Computed values

We ran r2SCAN+DMFT at 600 K with U = 7.6 eV and a fixed double counting on tetragonal CaLa2Fe3Ru3Si6 (I-4m2, No. 119) (u: 7.6, double counting: fixed, bands: r2scan, kelvin: 600) and found that its magnetic ions' share of the states at the poorer edge of the gap by DMFT, taken as 0 if there is no gap or a wide band sets it is 0.00 %.